Simulation summary

Formula	Case	Theory	Remark	Result
N-for-O substitution in amorphous Ga-Zn oxide with 2 Ga to every 1 Zn	at an O site with original Ga–O bond lengths of 1.85, 1.90 and 1.90 Å, EF at the CBM, referenced to ½N2 and ½O2	r²SCAN	a learned potential made the glass; not checked against measurements, and a related check on crystals missed; one site in one model	E_f (q = +1) 5.51 eV; E_f (q = -1) 2.95 eV
N_O defect in a-In-Ga-Zn-O with a cation ratio of In:Ga:Zn = 3:2:1	O site, d(O–Ga) = 1.85, 1.97 Å and d(O–In) = 2.25, 2.63 Å in the defect-free cell, EF = E_CBM, chemical potentials from ½N2 and ½O2	HSE	a learned potential made the glass; not checked against measurements, and a related check on crystals missed; one site in one model; includes a lasting rearrangement of the glass	E_f (q = -1) 3.29 eV
CCF adsorbed on Ir(111)	-	rev-vdW-DF2	this method missed its lab check	formation energy taking CH4(g), HF(g) and H2(g) as reference states 3.47 eV
interstitial F in amorphous In-Ga-Zn oxide (In:Ga:Zn = 3:1:2)	at a site where it rests at charge -1 as a fluoride ion, with F bonded to In at 2.17 Å, In at 2.26 Å, Fermi level at the conduction band minimum, against ½F2	HSE06 (relaxed in HSE06)	a learned potential made the glass; not checked against measurements; one site in one model; the glass itself moved as HSE06 relaxed it	E_f (q = -1) -3.62 eV
SiH3SiH2* on Si-terminated CoSi2(111)	-	r2SCAN+rVV10//rev-vdW-DF2	the same calculation in rev-vdW-DF2 missed its lab check; a bond is so stretched that an adsorbate may be little more than its pieces	ΔEf [SiH4(g)/H2(g) reference] -1.72 eV
interstitial chlorine in low-density amorphous InGaZnO4 (5.24 g/cm³)	at a site where it rests at charge -1 as a chloride ion, with Cl bonded to In at 2.43 Å, Fermi level at the conduction band minimum, against ½Cl2	HSE06 (relaxed in HSE06)	a learned potential made the glass; not checked against measurements; one site in one model	E_f (q = -1) -0.91 eV
N on O's site in amorphous In-Ga-Zn oxide (In:Ga:Zn = 2:1:1)	at an O site originally bonded to Zn at 1.97 Å, In at 2.16 Å, In at 2.18 Å, In at 2.26 Å, Fermi level at the conduction band minimum, against ½N2 and ½O2	r²SCAN	a learned potential made the glass; not checked against measurements, and a related check on crystals missed; a single hole may be bound too weakly; one site in one model	E_f (q = 0) 4.88 eV
interstitial N2 in amorphous InGaZnO_x (In:Ga:Zn = 1:1:2)	void-adjacent site, q = 0 geometry: N2 molecule, no metal bond on one N, d(N–Zn) = 2.31 Å for the other, EF = E_CBM, referenced to gas-phase N2	HISS	a learned potential made the glass; not checked against measurements; without dispersion; one site in one model	E_f (q = 0) 0.75 eV